Calculated properties

[RPBE//r2SCAN+rVV10] MgF2 (110) surface, ligand transfer F* + SiCl2(CH3)2 → Cl* + SiFCl(CH3)2, which hands Cl to a top Mg atom (originally bonded to 5 F), 1.58 nm² cell (remark: not checked against measurements): initial-state adsorption energy E_ads (negative values indicate binding) = -0.02 eV, reaction energy from the separated reactants to the adsorbed products, before desorption = 0.41 eV
[HSE06-D3(BJ)//r2SCAN+rVV10] unpassivated, adsorbate-free Ge(001) surface, 2×1, reaction PH3(g) → PH2* + H* (dissociative adsorption; PH2 goes to the Ge atom and H to the P atom) at the two atoms of one dimer (bare Ge and bare P), 2.56 nm² cell (remark: not checked against measurements; its electronic state is in doubt; the adsorbed state is at another site): binding energy before reaction (negative if bound) = -1.22 eV
[ωB97M-V//r2SCAN+rVV10 with a CCSD(T) cluster correction] Si(111) whose top-layer Si atoms each carry one H, etch step (*Si)GeH(OH)2 + H2O(g) → *SiH + GeH(OH)3(g) (H2O breaking the last Ge-Si back bond), 1.15 nm² cell (remark: not checked against measurements): initial-state adsorption energy E_ads (negative values indicate binding) = -0.37 eV, ΔE_rxn (separated reactants → separated products) = 0.12 eV, reaction energy from the separated reactants to the adsorbed products, before desorption = -0.13 eV, energy of the desorbed gaseous product relative to its adsorbed state = 0.25 eV
[rev-vdW-DF2//r2SCAN+rVV10] Si(001)-(2×1) with all other surface sites capped by H, reaction GeH4(g) → GeH3* + H* (dissociative adsorption) at the two atoms of one dimer (bare Ge and bare Ge), 2.36 nm² cell (remark: not checked against measurements): binding energy before reaction (negative if bound) = -0.30 eV, product energy referenced to the separated reactants = -1.64 eV
[r2SCAN+rVV10] amorphous SiO2 with a free OH density of 1.4 nm⁻², etch step (*O)3SiF + HF(g) → (*O)2SiF2 + *OH (HF breaking the Si-O back bond, with a neighbouring group of the surface as the proton's relay), at the Si that starts bonded to F at 1.58, O at 1.62, O at 1.64 and O at 1.66 Å, whose 1.62 Å bond breaks, 1.45 nm² cell (remark: not checked against measurements; one patch of a glass that a learned potential made; one site of one small amorphous model; the surface is metastable, as it has a lower form): binding energy of the reactant to the surface (negative if bound) = -0.45 eV, relative energy of the product (separated reactants = 0) = -1.28 eV
[RPBE//r2SCAN+rVV10] H-passivated Si(001)-2×1, except at the reaction site, with a single P atom in the closest non-bonded top-layer site of the same type, reaction SiHCl3(g) → SiHCl2* + Cl* (dissociative adsorption) at the two atoms of one dimer (bare Si and bare Si), no H on P, 2.36 nm² cell (remark: not checked against measurements): binding energy before reaction (negative if bound) = 0.12 eV, product energy referenced to the separated reactants = -1.54 eV
[rev-vdW-DF2//r2SCAN+rVV10] clean (001) surface of GaAs in the c(4×4)β structure, reaction Si2H6(g) → SiH3* + SiH3* (dissociative adsorption) at the two atoms of one dimer (bare As and bare As), the dimer is the middle one of its block, 1.28 nm² cell (remark: not checked against measurements): binding energy before reaction (negative if bound) = -0.32 eV
[rev-vdW-DF2//r2SCAN+rVV10] clean Ge(001)-2×1, strained by −3.0% in its plane, reaction AsH3(g) → AsH2* + H* (dissociative adsorption) at the two atoms of one dimer (bare Ge and bare Ge), 2.41 nm² cell (remark: not checked against measurements): binding energy before reaction (negative if bound) = -0.62 eV, product energy referenced to the separated reactants = -1.35 eV
[HSE06-D3(BJ)//r2SCAN+rVV10] hydroxylated monoclinic HfO2(-111) with 2.3 terminal and 2.3 bridging OH/nm², reaction O-HfBr3* + H2O → O-HfBr2(OH)* + HBr (co-reactant's ligand exchange; following O-H* + HfBr4 → O-HfBr3* + HBr; the grafted Hf is bonded to two O and one OH of the surface), 1.31 nm² cell (remark: not checked against measurements): binding energy before reaction (negative if bound) = -1.66 eV
[ωB97M-V//r2SCAN+rVV10 with a CCSD(T) cluster correction] Si(001)-(2×1) with all other surface sites capped by H, reaction Si2H6(g) → SiH3* + SiH3* (dissociative adsorption; SiH3 goes to the Si atom and SiH3 to the C atom) at the two atoms of one dimer (bare Si and bare C), 2.36 nm² cell (remark: not checked against measurements): binding energy before reaction (negative if bound) = -0.56 eV, product energy referenced to the separated reactants = -2.75 eV
[rev-vdW-DF2//r2SCAN+rVV10] β-Si3N4(0001) substrate with reactive-site densities of 6.0 NH2/nm² and 6.0 NH/nm², reaction N-Zr(C5H5)(NMe2)2* + NH3 → N-Zr(C5H5)(NH2)(NMe2)* + HNMe2 (co-reactant's ligand exchange; following N-H* + ZrCp(NMe2)3 → N-Zr(C5H5)(NMe2)2* + HNMe2; the grafted Zr is bonded to one NH of the surface), 1.50 nm² cell (remark: not checked against measurements): binding energy before reaction (negative if bound) = -0.30 eV, ΔE_rxn from the separated reactants to the separated products = 0.14 eV, E_rxn at the most stable site found (separated products vs. separated reactants) = -0.10 eV, reaction energy from separated reactants to adsorbed products, before desorption = 0.10 eV, energy needed to release the adsorbed product into the gas phase = 0.04 eV
[HSE06-D3(BJ)//r2SCAN+rVV10] clean InP(001)-2×4 with mixed dimers, reaction Ga(CH3)3(g) → Ga(CH3)2* + CH3* (dissociative adsorption; Ga(CH3)2 goes to the P atom and CH3 to the In atom) at the two atoms of one dimer (bare In and bare P), 2.77 nm² cell (remark: not checked against measurements): binding energy before reaction (negative if bound) = -1.01 eV, product energy referenced to the separated reactants = -1.32 eV
[rev-vdW-DF2//r2SCAN+rVV10] bare C54-TiSi2(001), etch step NF3(g) → 3 F (each on 1 Ti) + N (on 2 Si and 1 Ti) (NF3 breaking its N-F bond), 1.57 nm² cell (remark: not checked against measurements; the surface is metastable, as it has a lower form): initial-state adsorption energy E_ads (negative values indicate binding) = -0.48 eV
[rev-vdW-DF2//r2SCAN+rVV10] fluorine-passivated wurtzite ZnO(10-10) with 11.9 fluorine atoms per nm², ligand transfer F* + AlCl(CH3)2 → Cl* + AlF(CH3)2, which hands Cl to a top Zn atom (originally bonded to 4 F and 1 O; already with 1 Cl in place of as many F), 1.34 nm² cell (remark: not checked against measurements; the surface is metastable, as it has a lower form): initial-state adsorption energy E_ads (negative values indicate binding) = -1.66 eV, ΔE_rxn (separated reactants → separated products) = -0.67 eV, reaction energy from the separated reactants to the adsorbed products, before desorption = -2.03 eV, energy of the desorbed gaseous product relative to its adsorbed state = 1.36 eV
[RPBE//r2SCAN+rVV10] bare anatase TiO2(001), etch step Br2(g) → Br and Br, at the surface (Br2 breaking its Br-Br bond), 1.28 nm² cell (remark: not checked against measurements): initial-state adsorption energy E_ads (negative values indicate binding) = -0.48 eV
[rev-vdW-DF2//r2SCAN+rVV10] adsorbate-free Rh(111), reaction Ru(dmbd)(CO)3 → Ru(dmbd)(CO)2* + CO* (dissociative adsorption; dmbd = 2,3-dimethylbutadiene), 0.99 nm² cell (remark: not checked against measurements; its electronic state is in doubt; r2SCAN+rVV10's magnetism here may be an artefact): binding energy before reaction (negative if bound) = -2.91 eV, product energy referenced to the separated reactants = -3.33 eV, reaction energy for the lowest-energy site found, from separated reactants to product = -3.98 eV
[RPBE//r2SCAN+rVV10] bare α-Al2O3(0001), etch step CCl4(g) → CCl3 (near the surface, with no covalent bond to it) + Cl (on 1 Al), where the CCl3 is held as a cation (CCl4 breaking its C-Cl bond), 1.37 nm² cell (remark: not checked against measurements): initial-state adsorption energy E_ads (negative values indicate binding) = 0.12 eV
[RPBE//r2SCAN+rVV10] clean GaN(10-10), etch step Cl2(g) → Cl (on 1 Ga and 1 N) + Cl (on 1 Ga) (Cl2 breaking its Cl-Cl bond), 0.99 nm² cell (remark: not checked against measurements): initial-state adsorption energy E_ads (negative values indicate binding) = -0.40 eV, energy of reaction, separated reactants to product = -1.48 eV
[HSE06-D3(BJ)//r2SCAN+rVV10] H-covered In0.5Ga0.5P(001)-2×2, reaction In(CH3)3(g) + H* → In(CH3)2* + CH4(g) (exchange with a surface group; the molecule's C atom bonds to the surface group's H atom, and the rest of the molecule stays on the surface) at a surface P atom, one H on each dimer, 1.28 nm² cell (remark: not checked against measurements; one random arrangement of the alloy): binding energy before reaction (negative if bound) = -1.22 eV, ΔE_rxn from the separated reactants to the separated products = -1.46 eV, reaction energy from separated reactants to adsorbed products, before desorption = -1.70 eV, energy needed to release the adsorbed product into the gas phase = 0.24 eV
[r2SCAN+rVV10] fluorinated beta-Ga2O3(010), 11.6 F/nm², ligand transfer F* + Al(CH3)3 → CH3* + AlF(CH3)2, which hands CH3 to a top Ga atom (originally bonded to 3 F and 2 O; already with 1 CH3 in place of as many F), 1.37 nm² cell (remark: not checked against measurements; a ligand has nearly transferred in the adsorbed state; the surface is metastable, as it has a lower form): initial-state adsorption energy E_ads (negative values indicate binding) = -2.07 eV
[r2SCAN+rVV10] bare Pt(111), reaction RuO4 → RuO3* + O* (dissociative adsorption), 1.07 nm² cell (remark: not checked against measurements; a structure isn't fully relaxed; its electronic state is in doubt): binding energy before reaction (negative if bound) = -2.36 eV